{"formula": "second TS of Ge-O bond breaking in the Ge-silicate model cluster GeF₃-OSi(OH)₃ by HCl in aqueous solution", "case": "3 further explicit waters, etchant at 1 mol/L, its parts already together, associative path; at this point: Ge-O forms", "xc": "ωB97M-V/SMD//B3LYP-D4", "WBI of the Ge–O bond to the leaving group": 0.66, "IAO atomic charge at the Ge centre [e]": 1.69, "q_IAO(leaving O) [e]": -0.98, "Wiberg bond order of the Ge–O bond being formed": 0.10}
{"formula": "restructured amorphous SiO₂ surface bearing OH groups following uptake of 5.5 HF per nm²", "case": "cell area 1.45 nm²", "xc": "rev-vdW-DF2//r²SCAN+rVV10", "remark": "a rebuilt layer, which a real surface needn't reach; one patch of a glass that a learned potential made", "vacuum level shift relative to the unmodified surface, referenced to the electrostatic potential deep in the slab [eV]": 0.64}
{"formula": "amorphous InGaZnO_x (In/Ga/Zn molar ratio 1/4/1)", "case": "Zn atom (bonded to 4 O; 3.60 Å from the defect) at an O vacancy holding one H (charge -1; as H on metal; the missing O was bonded to 1 In, 1 Ga and 1 Zn; nearest metals Ga at 1.5 Å, In at 1.8 Å, Zn at 2.3 Å, In at 3.4 Å and Ga at 3.6 Å)", "xc": "LAK on r²SCAN geometries", "remark": "such values missed their lab check; a learned potential made the glass; metals trap two of the electrons, and in HSE06 such forms are almost never as stable as charge +1", "C_Q(⁶⁷Zn) [MHz]": -26.7}
{"formula": "additional N atom in a-Ru₇₂B₂₈", "case": "in one cell, at the highest saddle of the easiest endless path, with nearby atoms Ru 1.88, Ru 1.90, Ru 1.93, Ru 1.97, Ru 2.32 Å away, without zero-point energy", "xc": "PBEsol on rescaled r²SCAN geometries", "remark": "not checked against measurements; for H in metallic glasses such barriers are mostly above the measured ones; a learned potential made the glass", "Ea for permeation from N₂(g) per atom [eV]": 1.79, "activation barrier for diffusion [eV]": 1.71}
{"formula": "initially unpassivated niobium (110) surface with iodine adsorbed to an areal density of 4.3 atoms/nm²", "case": "cell area 0.92 nm²", "xc": "r²SCAN+rVV10", "remark": "from a provisional projection", "mean ICOHP for I-Nb pairs where the added I binds to 2 Nb [eV]": -2.15, "average covalent bond order ICOBI between I and Nb for newly added I bonded to 2 Nb": 0.37}
{"formula": "Si(111), with one H on each top Si atom", "case": "recoil ejection of H from the surface, kick 25° from the outward normal at a random open azimuth to the H atom, which has 1 H-Si bond to the surface and is outermost, 1.15 nm² cell at 0 K", "xc": "PBEsol on r²SCAN geometries", "remark": "the same calculation in r2SCAN missed its lab check on differences between elements' cohesive energies", "ΔE for removal of neutral H to infinity (all atoms frozen) [eV]": 3.51}
{"formula": "La on Si's site near the interface of nitrided SiO2 on the polar faces of 4H-SiC", "case": "2.9 Å into 4H-SiC from interface 1, Si face (0001) of 4H-SiC against nitrided SiO₂", "xc": "hybrid DFT (HSE06)", "remark": "one site in one model", "defect level (+2/0) above EV of 4H-SiC [eV]": 0.46, "defect level (0/-1) above EV of 4H-SiC [eV]": 1.03}
{"formula": "initially bare β-Si3N4(10-10), after adsorbing 13.6 H per nm²", "case": "reaction 1/2 H2(g) → H(surface), 1.32 nm² cell", "xc": "rev-vdW-DF2//r²SCAN+rVV10", "remark": "not checked against measurements; a rebuilt layer, which a real surface needn't reach", "mean reaction energy between zero coverage and this coverage [eV]": -0.88, "average ΔE of reaction over the coverage range from 9.1 per nm² to the present coverage [eV]": 0.28}
{"formula": "amorphous Ga-Zn-O with Ga:Zn = 1:5", "case": "O atom (bonded to 1 Ga and 2 Zn at 1.82 to 1.89 Å), pristine structure from quench run 6", "xc": "LAK on r²SCAN geometries", "remark": "such values missed their lab check; a learned potential made the glass", "¹⁷O QCC (C_Q) [MHz]": 3.19}
{"formula": "HCOOH on GaN(0001) with 75% of top Ga sites capped by OH and 25% by H₂O", "case": "non-dissociative adsorption, θ = 0.95 nm⁻²", "xc": "r²SCAN+rVV10", "remark": "the slab has an unscreened polarization field; the surface is metastable, as it has a lower form", "Bader charge on the adsorbate (net, positive for electron loss) [e]": -0.03, "shift in the local vacuum level above the surface upon adsorption [eV]": -0.05}
{"formula": "bare (001) surface of monoclinic HfO₂", "case": "surface Hf atom (bonded to 6 O; 0.8 Å below the adsorbate-free surface's top heavy atom) beside intact adsorbed SiMe3(NHSiMe3), surface coverage 0.95 nm⁻²", "xc": "PBEsol ΔSCF on r²SCAN+rVV10 geometries", "remark": "its lab check passed, but had no case like this; the surface is metastable, as it has a lower form; its calibration, in a metal, may not carry over; at best metastable, as a reacted form is lower; a bond of the surface opens; less sure for a transition metal in a compound", "binding energy Eb of the hafnium 4f7/2 level with respect to the vacuum level of the surface without adsorbates (calibrated to one measured line) [eV]": 21.53}
{"formula": "bare Ru(0001)", "case": "band of the C-C stretch of CH bonded to two C and two Ru (mixed with the bend of CH bonded to two C and Ru; the higher in wavenumber of 2 such; one mode per cell) at the reacting site after the step RuCp2 → C10H9Ru* + H* (RuCp2 dissociates at a C-H bond of a ring), 1.0 nm² cell", "xc": "DFT-PBEsol", "remark": "the product may have lower forms", "avg. bond length (stretching bonds) [Å]": 1.508}
{"formula": "product complex of the gas-phase reaction Si(CH3)3(NHSi(CH3)3) + Si(NH2)(OSiH3)3 → Si(CH3)3(NH2) + Si(CH3)3(NHSi(OSiH3)3)", "case": "singlet; second reactant: a molecular model of an amino group on oxide; surface modeled: silicon oxynitride", "xc": "ωB97X-D3(BJ)", "Si-N distance, longer of the reaction's new bonds [Å]": 1.75, "Si-N Mayer index, longer of the reaction's new bonds": 1.07}
{"formula": "C-type yttrium sesquioxide", "case": "(F_O + F_O) complex, charge 0, atom: Y with 4 O at 2.21 to 2.32 Å and 2 F at 2.32 to 2.56 Å, 2.2 Å from the defect", "xc": "r²SCAN ΔSCF", "remark": "such values missed their lab check, which had only other elements", "Y 3d core-level shift relative to the same site in the perfect crystal [eV]": 0.00, "Y 3d XPS chemical shift vs. the mean of all yttrium sites in the defect-free crystal [eV]": -0.03, "initial-state contribution to the Y 3d core-level shift relative to the same site in the perfect crystal [eV]": 0.38, "core-hole screening component of the yttrium 3d XPS chemical shift vs. the same crystallographic site in the defect-free crystal [eV]": -0.38}
{"formula": "TiSi", "sg": "Pnma", "case": "Mn on Ti's site, rich limits set by the pure elements or spontaneous vacancies, ignoring other compounds", "xc": "RPBE on r²SCAN geometries", "remark": "not checked against measurements", "solution energy of Mn under Ti-rich conditions, relative to bulk Mn [eV]": 1.61, "solution energy of Mn under Si-rich conditions, relative to bulk Mn [eV]": 0.13}
{"formula": "wurtzite ZnO, clean (101̄0) surface", "case": "ordered monolayer of the carboxylic acid C3H6O2 (R-COOH → RCOO* + H*, R = ethyl, H* on a surface anion), molecular coverage 2.98 nm⁻², 1 per periodic cell", "xc": "r²SCAN+rVV10 on rev-vdW-DF2 geometries", "remark": "not checked against measurements", "energy change per molecule on reaction of the gas with the uncoated surface (negative if energy is released) [eV]": -2.66}
{"formula": "Ge(110) with a monolayer of H (one on each outermost Ge atom)", "case": "etch step (*Ge)(*GeH)GeF2 + HF(g) + HF(g) → (*Ge)GeF3 + *GeH2 + HF(g) (HF breaking the Ge-Ge chain bond, with a second HF as the proton's relay; once the site has reacted with 1 HF), in-plane cell area of 1.36 nm²", "xc": "RPBE//r²SCAN+rVV10", "remark": "not checked against measurements; a better way to the gas may need less", "energy required to desorb the volatile reaction product [eV]": 0.19}
{"formula": "AlN (aluminium nitride)", "case": "(Si_Al + V_Al) complex, charge -2, C1 symmetry, local vibrational mode: the only one, mainly a stretch of N-Si", "xc": "DFT (r2SCAN)", "fraction of the mode's kinetic energy on one N atom 1.68 Å from the defect Si atom": 0.68, "mode kinetic energy fraction on the defect Si": 0.21, "vibration angle of the defect's Si atom with respect to the c-axis [degrees]": 68}
{"formula": "tin-doped c-SrTiO₃ (Pm-3m) (Sn on 6.25% of Ti sites, 1.0×10²¹ Sn atoms per cm³)", "case": "periodically repeated neutral dopants, lattice constants fixed at the undoped r2SCAN values, no SOC", "xc": "HSE06 on r²SCAN geometries", "remark": "not checked against measurements; forms that distort the whole host were lower", "shift of the lowest split CBM level upon doping [eV]": 0.065, "fraction of conduction-band-edge spectral weight in the lowest of the split levels [%]": 76, "ΔEC on doping, 2nd-lowest sublevel of the split edge [eV]": 0.390, "spectral weight of the second-lowest CBM-derived level [%]": 17}
{"formula": "amorphous Ga-Zn-O with Ga:Zn = 5:1", "case": "Ga atom (bonded to 4 O; 3.41 Å from the defect) at an O vacancy with one H 2.2 Å away (charge -1; as H on metal; the missing O was bonded to 2 Ga and 1 Zn; the metals nearest to the vacant site are Ga at 1.6 Å, Ga at 1.7 Å, Zn at 2.4 Å, Ga at 3.0 Å and Ga at 3.1 Å)", "xc": "LAK on r²SCAN geometries", "remark": "such values missed their lab check; a learned potential made the glass; metals trap two of the electrons", "⁷¹Ga quadrupolar coupling constant C_Q [MHz]": 10.9}
{"formula": "ZrI₄* + AlCl₃* → AlCl₃I* + ZrI₃* on the Al-terminated (110) surface of D0₂₃ ZrAl₃", "xc": "harmonic transition-state theory on RPBE//rev-vdW-DF2", "log10 of the forward rate constant in s⁻¹ at 200 °C, per site at unit coverages": -10.3, "log10 of the forward rate constant in s⁻¹ at 300 °C, per site at unit coverages": -6.3, "log10 of the forward rate constant in s⁻¹ at 400 °C, per site at unit coverages": -3.6, "log10(k_rev/s⁻¹) at 300 °C, per site at unit coverages": 0.7}
{"formula": "amorphous Ga-Zn oxide (Ga:Zn = 2:1)", "case": "Ga atom (bonded to 4 O; 1.90 Å from the defect) at an O vacancy (charge +2; the missing O was bonded to 2 Ga and 1 Zn; nearest metals Ga at 1.9 Å, Ga at 2.1 Å, Zn at 2.5 Å, Ga at 3.4 Å and Ga at 3.5 Å)", "xc": "DFT (r2SCAN)", "remark": "not checked against measurements; a learned potential made the glass; without the cell's charged background, about 0.2 eV higher per unit of positive charge; with the core hole its sign may differ", "initial-state Ga 1s core-level shift (CLS) from the mean Ga binding energy in the defect-free film [eV]": 0.43, "Ga 1s binding energy shift in the initial-state approximation, relative to the same atom without the defect [eV]": 0.61}
{"formula": "zircon-type hafnium(IV) silicate", "case": "(Si_Hf + V_O) complex, charge +1, spin 1/2, about Cs symmetry, nucleus: O with 1 Si at 1.59 Å and 1 Hf at 2.00 Å, 3.51 Å from the atom with the most spin, mean of 2 alike", "xc": "PBEsol on HSE06 geometries", "remark": "this charge is never the stable one", "isotropic hyperfine interaction with the oxygen-17 nucleus [MHz]": -4.70, "¹⁷O dipolar hyperfine coupling T (A∥ = a_iso + 2T) [MHz]": -1.63, "e²qQ/h for ¹⁷O [MHz]": -2.96, "integrated spin magnetization in the atom's Voronoi volume [electrons]": 0.018}
{"formula": "layered hexagonal GaN co-doped with 8.33 cat% Ca and 8.33 cat% Hf, held flat", "case": "epitaxially strained to the (0001) plane of the wurtzite phase at 0% biaxial strain, single Ga₄₀Ca₄Hf₄N₄₈ SQS", "xc": "r²SCAN+rVV10", "volume per cation site [Å^3]": 23.03, "c/a lattice parameter ratio": 1.532, "average in-plane stress (positive = tensile, negative = compressive) [GPa]": -17.5}
{"formula": "β-Ga2O3", "sg": "C2/m", "case": "Li on Ga's site next to N on O's site, charge +2, spin 1/2, on the Ga site with 4 O at a mean 1.84 Å and the O site with 3 Ga at a mean 1.87 Å, about C1 symmetry, nucleus: N with 2 O at 1.33 to 1.34 Å, 1 Ga at 2.06 Å and 1 Li at 2.15 Å, part of the defect and with the most spin", "xc": "hybrid DFT (HSE06)", "smallest-magnitude principal value of the ¹⁴N hyperfine tensor [MHz]": 9.50, "intermediate-magnitude principal value of the ¹⁴N hyperfine tensor [MHz]": 9.79, "A(¹⁴N) principal value (largest in magnitude) [MHz]": 114, "part of the ¹⁴N hyperfine constant a_iso due to core-electron spin polarization [MHz]": -34.2}
{"formula": "N on Si's site with added H near the interface of SiO2 on Si0.75Ge0.25(001) strained to Si", "case": "depth in Si₀.₇₅Ge₀.₂₅ = 2.4 Å, relative to interface 1", "xc": "TASK", "remark": "one site in one model; one charge is only metastable; includes a wider rearrangement of the stack; the same calculation in HSE06 missed its lab check", "thermodynamic charge-state transition energy (+1/0) from the valence band top of Si₀.₇₅Ge₀.₂₅ [eV]": -0.58}
{"formula": "HF₂⁻-mediated Si–O bond scission in the SiO₂ model cluster Si(OH)₃-OSiH₃ in water", "case": "6 added explicit waters, c(etchant) = 1 mol/L, along the associative path", "xc": "LC-ωPBE-D3(BJ)/SMD//B3LYP-D4", "remark": "this method missed its lab check", "ΔG‡(25 °C, largest rise from reactants or any earlier minimum) [kJ mol⁻¹]": 58.1, "log10 k (Eyring, per bond, k in s⁻¹, 25 °C, 1 M etchant)": 2.6}
{"formula": "intermediate of the gas-phase ligand exchange Sc(Me-amd)Cp2 + AlCl3 → Sc(Me-amd)CpCl + AlCpCl2", "case": "singlet, with both the old and the new bonds; Me-amd: N,N'-dimethylacetamidinate", "xc": "r²SCAN-D4//ωB97X-D3(BJ)", "remark": "not checked against measurements", "ΔH_298 with respect to the isolated reactants [kJ mol⁻¹]": -91.4}
{"formula": "tin-oxo resist model compound Sn(CH₃)(OH)₂-OSn(OH)₂CH₃ undergoing Sn–O cleavage by HCl in aqueous medium", "case": "microsolvated by 3 additional H2O, c(preassociated etchant) = 1 mol/L, entering ligand first adds to the metal center", "xc": "PBE0-D3(BJ)/SMD//B3LYP-D4", "remark": "this method missed its lab check; the vibrations don't confirm a saddle; the metal has fewer neighbors than in many solids, so may react far more easily than its film; the metal may hold too few waters; ωB97M-V's barriers on metals are below measured ones; forms with a further bridge, which can be much lower, were left out", "ΔG‡(25 °C, largest rise from reactants or any earlier minimum) [kJ mol⁻¹]": 20.0, "base-10 logarithm of the per-bond Eyring rate in s⁻¹ at 25 °C and a pre-associated etchant concentration of 1 mol L⁻¹": 9.3}
{"formula": "hexagonal TaN (tantalum(III) nitride)", "sg": "P6̄m2", "case": "Ca diffusion via vacancies, substituting for Ta, as a complex with a vacant Ta site", "xc": "RPBE on r²SCAN geometries", "remark": "not checked against measurements; a structure wasn't relaxed in its final electronic state", "solute–vacancy binding energy (positive = attractive) [eV]": 0.91}
{"formula": "CH3 adsorbed on Si-terminated C54-TiSi2(111) precovered with 3.9 (Cp) per nm²", "case": "A = 1.82 nm²", "xc": "r²SCAN+rVV10//rev-vdW-DF2", "remark": "the same calculation in rev-vdW-DF2 missed its lab check on clean surfaces; the layer has a lower arrangement that the search missed", "adsorption energy E_ads (negative = bound) [eV]": -1.89}
{"formula": "Cu at the bcc Mo Σ5(001) twist boundary", "case": "dopant on Mo site, 2.01 dopant atoms/nm²", "xc": "LAK + Landauer transport", "remark": "the same calculation in r2SCAN missed its lab check on pure metals' clean boundaries; may not be converged", "excess specific resistance relative to the clean boundary [fΩ m²]": -0.030, "resistance-area product [fΩ m²]": 1.16, "1 − T̄ (T̄ = mean electron transmission probability) [%]": 58.2, "Landauer conductance per unit cross-sectional area [×10¹⁵ S/m²]": 0.5002}